Relaxed structures from a DFT study of the In vacancy at the P core of the Lomer edge dislocation in InP (F-43m)

They can include metastable forms and reference structures, such as a clean host or a free molecule. Learned potentials proposed many of the starting structures, and made any amorphous part.

The defect in the dipole's cell (In279P280, net moment 1 μB), relaxed in r2SCAN:
559
Lattice="20.6708 -20.9767 -2.0937 20.6722 20.9767 2.0832 0 0 16.707" pbc="T T T"
In 25.398 -6.661 -0.054
In 29.596 -6.578 -0.056
P 27.45 -5.066 -0.107
P 31.695 -4.976 -0.091
In 34.366 -0.621 -0.06
In 20.702 -18.753 -0.01
P 18.725 -17.205 -0.01
P 22.863 -17.244 -0.012
In 21.268 -12.76 -0.013
In 25.405 -12.779 -0.021
In 17.2 -12.667 -0.01
In 13.112 -12.502 -0.002
P 27.558 -11.315 -0.03
P 19.271 -11.208 -0.009
P 23.352 -11.242 -0.022
P 11.034 -11.101 0.025
P 15.21 -11.135 0
In 8.949 -6.949 0.029
In 13.108 -6.949 0.022
In 17.182 -6.855 0.006
In 21.207 -6.736 -0.011
In 33.795 -6.594 -0.047
P 11.028 -5.576 0.04
P 6.95 -5.438 0.015
P 15.107 -5.439 0.009
P 19.114 -5.24 -0.002
P 23.235 -5.21 -0.016
P 35.987 -5.156 -0.025
In 9.659 -1.195 0.043
In 12.394 -1.197 0.044
In 1.566 -0.755 -0.001
In 5.724 -0.834 0.009
In 16.325 -0.836 0.003
In 20.473 -0.757 -0.009
In 24.672 -0.716 -0.02
In 38.683 -0.722 -0.024
P 25.464 -8.206 2.035
P 29.625 -8.157 2.032
In 27.294 -3.597 2.011
In 31.692 -3.461 2.019
P 34.022 -2.079 2.047
P 29.385 -2.015 1.959
In 33.444 2.762 2.046
P 20.24 -20.199 2.08
In 23.131 -15.766 2.075
In 19.008 -15.741 2.08
P 25.287 -14.289 2.069
P 21.115 -14.236 2.076
P 17.113 -14.091 2.084
In 15.202 -9.755 2.111
In 19.292 -9.762 2.082
In 27.557 -9.753 2.052
In 31.693 -9.763 2.051
In 11.034 -9.719 2.126
In 23.381 -9.727 2.059
P 8.93 -8.351 2.117
P 13.13 -8.346 2.113
P 17.245 -8.285 2.094
P 21.306 -8.217 2.077
In 11.027 -4.136 2.107
In 7.064 -4.015 2.103
In 14.989 -4.017 2.097
In 18.901 -3.769 2.085
In 23.023 -3.723 2.074
In 36.123 -3.634 2.056
P 9.08 -2.582 2.102
P 12.974 -2.583 2.103
P 5.262 -2.275 2.093
P 16.791 -2.276 2.087
P 20.876 -2.215 2.079
P 25.046 -2.185 2.066
P 38.349 -2.195 2.069
In 8.509 2.034 2.09
In 13.538 2.032 2.089
In 4.214 2.199 2.087
In 17.829 2.197 2.086
In 22.004 2.223 2.088
In 37.276 2.25 2.069
In 26.091 2.257 2.097
In 29.898 2.836 2.122
P 11.023 3.234 2.08
P 6.465 3.632 2.08
P 15.581 3.63 2.081
P 19.849 3.732 2.084
P 23.976 3.776 2.094
P 35.563 4.063 2.076
P 31.703 4.507 2.138
In 8.948 8.047 2.071
In 13.101 8.044 2.073
In 17.318 8.191 2.077
In 21.458 8.211 2.091
In 25.519 8.32 2.112
In 29.598 8.53 2.132
P 11.025 9.641 2.063
P 15.165 9.654 2.07
P 19.375 9.723 2.082
P 23.447 9.772 2.097
P 27.492 9.872 2.11
In 25.54 14.136 2.101
In 21.529 14.232 2.09
In 17.366 14.256 2.078
P 23.609 15.746 2.091
P 19.499 15.752 2.084
P 27.774 4.1 2.16
P 27.558 -11.309 4.144
In 25.372 -6.7 4.133
In 29.588 -6.614 4.128
In 33.805 -6.62 4.134
P 35.98 -5.154 4.143
P 27.424 -5.131 4.103
P 31.697 -5.027 4.109
In 28.972 -0.63 4.104
P 30.582 1.388 4.15
P 13.095 12.81 4.135
In 20.714 -18.752 4.168
P 18.738 -17.203 4.169
P 22.872 -17.242 4.165
In 21.272 -12.755 4.161
In 25.406 -12.775 4.156
In 17.204 -12.669 4.182
P 15.203 -11.152 4.211
P 19.272 -11.206 4.173
P 23.355 -11.234 4.152
P 11.025 -11.123 4.214
In 8.954 -6.934 4.197
In 13.101 -6.932 4.194
In 17.181 -6.856 4.181
In 21.204 -6.736 4.165
P 11.027 -5.551 4.188
P 6.943 -5.44 4.189
P 15.111 -5.44 4.183
P 19.113 -5.24 4.172
P 23.233 -5.212 4.161
In 9.657 -1.211 4.181
In 12.395 -1.212 4.182
In 1.573 -0.757 4.176
In 5.728 -0.833 4.178
In 16.323 -0.836 4.173
In 20.477 -0.761 4.17
In 24.69 -0.725 4.165
In 38.706 -0.728 4.162
In 34.419 -0.633 4.151
P 7.943 0.63 4.174
P 14.108 0.629 4.172
P 3.761 0.75 4.174
P 18.288 0.748 4.171
P 22.48 0.775 4.172
P 26.7 0.84 4.175
P 36.695 0.834 4.162
P 32.81 1.392 4.152
In 11.023 4.837 4.165
In 6.661 5.131 4.167
In 15.386 5.127 4.168
In 19.588 5.207 4.173
In 23.71 5.234 4.187
In 35.686 5.489 4.172
In 31.696 5.834 4.248
P 8.924 6.474 4.16
P 13.124 6.472 4.162
P 17.432 6.683 4.168
P 21.605 6.735 4.178
P 25.591 6.901 4.21
P 29.586 7.134 4.216
P 33.804 7.131 4.203
In 15.164 11.212 4.154
In 19.356 11.226 4.17
In 23.434 11.214 4.19
In 27.505 11.255 4.212
P 17.274 12.735 4.164
P 25.462 12.714 4.191
P 21.418 12.753 4.179
In 19.705 17.245 4.169
In 23.822 17.214 4.178
P 21.844 18.763 4.171
In 13.104 -12.523 4.258
In 27.687 5.512 4.26
P 25.293 -14.288 6.247
In 27.556 -9.759 6.235
In 31.696 -9.767 6.233
In 23.375 -9.734 6.244
P 25.457 -8.219 6.232
P 29.626 -8.166 6.226
In 36.134 -3.651 6.239
In 27.267 -3.648 6.214
In 31.705 -3.5 6.21
P 29.372 -2.122 6.171
P 34.035 -2.111 6.229
In 8.947 8.05 6.244
In 13.098 8.047 6.246
P 11.023 9.645 6.237
P 15.161 9.658 6.244
In 17.363 14.259 6.249
P 20.253 -20.198 6.256
In 23.135 -15.762 6.251
In 19.012 -15.734 6.255
P 21.119 -14.231 6.251
P 17.099 -14.103 6.268
In 19.293 -9.759 6.263
In 11.026 -9.718 6.298
In 15.208 -9.74 6.292
P 8.925 -8.346 6.282
P 13.125 -8.346 6.277
P 17.251 -8.276 6.275
P 21.307 -8.215 6.255
In 11.027 -4.131 6.264
In 7.064 -4.014 6.271
In 14.992 -4.016 6.267
In 18.9 -3.768 6.258
In 23.022 -3.725 6.252
P 9.079 -2.58 6.262
P 12.976 -2.582 6.262
P 5.263 -2.272 6.265
P 16.791 -2.274 6.26
P 20.875 -2.218 6.258
P 25.047 -2.192 6.253
P 38.356 -2.2 6.25
In 8.513 2.035 6.255
In 13.539 2.032 6.254
In 4.221 2.2 6.259
In 17.832 2.196 6.258
In 22.013 2.222 6.263
In 26.115 2.24 6.291
In 37.293 2.249 6.258
In 29.93 2.734 6.291
In 33.47 2.742 6.273
P 11.025 3.235 6.254
P 6.469 3.633 6.257
P 15.582 3.63 6.257
P 19.853 3.73 6.26
P 23.992 3.767 6.269
P 27.823 4.058 6.321
P 35.577 4.06 6.258
P 31.695 4.459 6.316
In 17.313 8.194 6.254
In 21.453 8.214 6.263
In 25.514 8.311 6.312
In 29.597 8.486 6.329
P 19.37 9.725 6.258
P 23.447 9.77 6.283
P 27.499 9.849 6.299
In 25.535 14.138 6.278
In 21.525 14.232 6.268
P 23.602 15.747 6.267
P 19.494 15.756 6.257
In 20.727 -18.746 8.339
P 18.751 -17.196 8.341
P 22.884 -17.24 8.34
In 21.267 -12.759 8.343
In 25.405 -12.776 8.336
P 27.558 -11.313 8.328
P 23.351 -11.239 8.336
In 21.205 -6.734 8.344
In 25.374 -6.7 8.328
In 29.594 -6.605 8.317
In 33.811 -6.618 8.32
P 11.027 -5.567 8.335
P 19.117 -5.23 8.349
P 23.234 -5.212 8.34
P 35.993 -5.164 8.327
P 27.424 -5.133 8.323
P 31.709 -5.026 8.316
In 9.66 -1.197 8.32
In 12.397 -1.199 8.321
In 5.732 -0.833 8.347
In 16.325 -0.836 8.344
In 20.478 -0.759 8.347
In 29.029 -0.682 8.282
In 34.431 -0.655 8.333
In 38.719 -0.728 8.343
P 7.944 0.635 8.347
P 14.111 0.634 8.346
P 18.288 0.75 8.348
P 22.481 0.775 8.348
P 36.711 0.83 8.341
P 30.612 1.341 8.345
P 32.831 1.356 8.347
In 11.024 4.846 8.333
In 6.667 5.129 8.344
In 15.38 5.125 8.345
In 19.582 5.21 8.345
In 23.7 5.243 8.348
P 8.925 6.48 8.335
P 13.123 6.477 8.337
P 17.425 6.683 8.344
P 21.597 6.74 8.348
In 15.169 11.207 8.335
In 19.359 11.226 8.347
P 17.276 12.735 8.337
P 13.1 12.802 8.323
In 19.71 17.244 8.346
P 21.848 18.764 8.348
In 17.197 -12.669 8.355
In 13.095 -12.537 8.405
P 15.19 -11.158 8.377
P 19.268 -11.209 8.35
P 11.021 -11.125 8.384
In 8.948 -6.938 8.361
In 13.107 -6.938 8.358
In 17.187 -6.842 8.357
P 6.948 -5.43 8.363
P 15.108 -5.432 8.358
In 1.583 -0.757 8.352
In 24.709 -0.714 8.351
P 3.77 0.753 8.35
P 26.722 0.836 8.372
In 35.674 5.466 8.37
P 25.622 6.86 8.388
P 33.72 7.025 8.418
P 29.604 7.076 8.406
In 23.438 11.206 8.377
In 27.501 11.257 8.379
P 21.423 12.749 8.357
P 25.46 12.716 8.368
In 23.824 17.215 8.352
In 27.715 5.439 8.454
In 31.633 5.637 8.52
P 20.306 -20.194 10.432
In 23.131 -15.765 10.431
In 19.003 -15.738 10.434
P 25.29 -14.291 10.425
P 21.113 -14.237 10.431
P 17.092 -14.104 10.441
In 19.294 -9.758 10.436
In 27.559 -9.757 10.416
In 31.698 -9.765 10.414
In 15.211 -9.727 10.446
In 23.376 -9.734 10.426
P 13.125 -8.335 10.45
P 17.256 -8.269 10.443
P 21.308 -8.215 10.431
P 25.459 -8.219 10.421
P 29.629 -8.164 10.409
In 11.029 -4.194 10.426
In 15.004 -4.021 10.449
In 18.899 -3.764 10.437
In 23.026 -3.718 10.427
In 27.309 -3.59 10.413
In 36.146 -3.645 10.417
In 31.711 -3.439 10.396
P 9.109 -2.603 10.395
P 12.95 -2.604 10.396
P 5.277 -2.263 10.446
P 16.783 -2.264 10.441
P 20.871 -2.21 10.44
P 25.046 -2.182 10.44
P 38.381 -2.203 10.429
P 29.398 -2.054 10.421
P 34.08 -2.096 10.434
In 8.537 2.034 10.425
In 13.515 2.031 10.424
In 4.236 2.205 10.431
In 17.813 2.202 10.428
In 21.988 2.228 10.427
In 37.303 2.266 10.428
P 11.025 3.247 10.427
P 6.488 3.628 10.437
P 15.562 3.625 10.437
P 19.832 3.735 10.434
P 23.948 3.791 10.433
P 35.53 4.022 10.439
In 8.95 8.05 10.424
In 13.102 8.046 10.426
In 17.32 8.192 10.433
In 21.462 8.209 10.441
P 11.027 9.644 10.419
P 15.167 9.656 10.427
P 19.378 9.723 10.436
In 21.53 14.234 10.44
In 17.371 14.253 10.427
P 19.501 15.753 10.432
P 23.607 15.751 10.442
In 11.025 -9.705 10.456
P 8.926 -8.332 10.455
In 7.056 -4.02 10.454
In 26.07 2.302 10.456
P 27.924 3.962 10.495
In 25.542 8.273 10.488
In 29.59 8.486 10.475
P 23.471 9.745 10.463
P 27.497 9.851 10.468
In 25.538 14.143 10.451
In 33.467 2.6 10.569
P 31.536 4.171 10.553
In 29.859 2.251 10.737
In 29.101 -0.106 12.239
In 20.697 -18.745 12.526
P 18.711 -17.199 12.525
P 22.865 -17.243 12.52
In 21.268 -12.76 12.519
In 25.405 -12.778 12.512
In 17.201 -12.666 12.524
In 13.108 -12.498 12.522
P 27.559 -11.315 12.505
P 19.271 -11.207 12.524
P 23.352 -11.242 12.514
P 11.026 -11.103 12.545
P 15.207 -11.137 12.53
In 8.954 -6.939 12.547
In 13.102 -6.94 12.54
In 17.188 -6.846 12.531
In 21.206 -6.734 12.519
In 25.381 -6.685 12.507
In 29.604 -6.591 12.492
In 33.807 -6.601 12.5
P 11.028 -5.554 12.54
P 6.95 -5.434 12.542
P 15.106 -5.436 12.535
P 19.116 -5.231 12.525
P 23.234 -5.209 12.514
P 35.994 -5.157 12.509
P 27.436 -5.116 12.494
P 31.708 -5 12.488
In 9.546 -1.366 12.54
In 12.51 -1.366 12.54
In 1.624 -0.758 12.53
In 5.755 -0.831 12.533
In 16.303 -0.833 12.53
In 20.438 -0.755 12.528
In 24.623 -0.703 12.524
In 38.801 -0.734 12.513
In 34.526 -0.537 12.492
P 8.015 0.622 12.529
P 14.041 0.621 12.526
P 3.803 0.761 12.527
P 18.254 0.759 12.524
P 22.425 0.789 12.52
P 36.83 0.825 12.509
P 26.574 0.876 12.531
P 32.694 1.147 12.494
In 11.026 4.844 12.521
In 6.666 5.13 12.522
In 15.387 5.127 12.523
In 19.596 5.206 12.527
In 23.719 5.239 12.531
In 35.679 5.452 12.519
In 31.62 5.657 12.529
P 8.926 6.477 12.515
P 13.127 6.475 12.517
P 17.436 6.68 12.522
P 21.614 6.736 12.532
In 15.17 11.21 12.515
In 19.36 11.227 12.524
In 23.434 11.213 12.536
In 27.504 11.268 12.543
P 17.278 12.735 12.519
P 25.459 12.721 12.538
P 13.102 12.806 12.508
P 21.421 12.754 12.529
In 19.727 17.239 12.52
In 23.836 17.214 12.529
P 21.865 18.766 12.527
In 27.773 5.386 12.567
P 25.672 6.82 12.579
P 33.719 7.012 12.567
P 29.597 7.095 12.569
P 29.42 -1.826 14.367
In 33.392 2.599 14.412
In 27.352 -3.485 14.505
In 31.692 -3.363 14.527
P 20.228 -20.199 14.61
In 23.128 -15.766 14.607
In 19.002 -15.738 14.61
P 25.288 -14.293 14.599
P 21.111 -14.238 14.608
P 17.093 -14.102 14.608
In 19.295 -9.758 14.611
In 27.561 -9.756 14.589
In 31.697 -9.764 14.589
In 11.027 -9.709 14.637
In 15.21 -9.73 14.619
In 23.377 -9.733 14.6
P 8.928 -8.337 14.637
P 13.126 -8.337 14.631
P 17.255 -8.271 14.618
P 21.309 -8.214 14.606
P 25.462 -8.218 14.589
P 29.63 -8.161 14.579
In 7.055 -4.025 14.631
In 15.003 -4.026 14.625
In 18.898 -3.771 14.618
In 23.025 -3.725 14.605
In 36.143 -3.638 14.597
P 5.276 -2.266 14.621
P 16.783 -2.268 14.616
P 20.87 -2.215 14.611
P 25.037 -2.176 14.596
P 38.376 -2.201 14.598
P 34.076 -2.078 14.555
In 8.532 2.034 14.63
In 13.527 2.032 14.628
In 4.223 2.205 14.624
In 17.844 2.205 14.619
In 22.061 2.238 14.615
In 26.176 2.285 14.615
In 37.247 2.275 14.594
P 29.922 2.792 14.628
P 11.028 3.245 14.616
P 6.48 3.626 14.608
P 15.581 3.623 14.608
P 19.879 3.731 14.615
P 24.052 3.798 14.63
P 35.455 4.027 14.602
In 8.95 8.048 14.603
In 13.102 8.045 14.605
In 17.319 8.192 14.609
In 21.459 8.211 14.618
In 25.526 8.308 14.626
In 29.592 8.518 14.629
P 11.027 9.642 14.597
P 15.166 9.655 14.604
P 19.376 9.724 14.613
P 23.455 9.763 14.623
P 27.493 9.869 14.632
In 25.537 14.14 14.627
In 21.53 14.234 14.617
In 17.371 14.257 14.608
P 19.503 15.756 14.613
P 23.609 15.752 14.619
In 11.028 -4.199 14.656
P 9.108 -2.609 14.682
P 12.949 -2.609 14.682
P 31.509 4.272 14.668
P 28.064 3.989 14.78
In 28.961 -0.536 16.552
P 30.474 1.605 16.596
P 7.939 0.633 16.708
P 14.112 0.633 16.707
P 3.758 0.751 16.706
P 18.287 0.751 16.703
P 22.474 0.783 16.703
P 36.662 0.84 16.685
P 26.669 0.855 16.706
P 32.702 1.433 16.654
In 11.025 4.843 16.705
In 6.664 5.126 16.697
In 15.387 5.123 16.697
In 19.593 5.206 16.701
In 23.712 5.243 16.717
In 35.669 5.466 16.676
In 31.65 5.768 16.708
P 8.924 6.475 16.692
P 13.127 6.473 16.693
P 17.434 6.678 16.696
P 21.608 6.738 16.708
P 25.609 6.89 16.724
P 33.76 7.08 16.687
P 29.603 7.16 16.738
In 15.169 11.211 16.69
In 19.359 11.227 16.702
In 23.435 11.213 16.711
In 27.504 11.266 16.723
P 17.277 12.735 16.696
P 25.46 12.72 16.716
P 13.1 12.807 16.679
P 21.421 12.754 16.706
In 19.723 17.24 16.705
In 23.834 17.211 16.711
P 21.863 18.764 16.7
In 27.722 5.532 16.791
